Cu2ZnSnS4 (I-4), +1.6% uniaxial strain along [001] by DFT-PBE => average strain perpendicular to the loading direction -0.598 %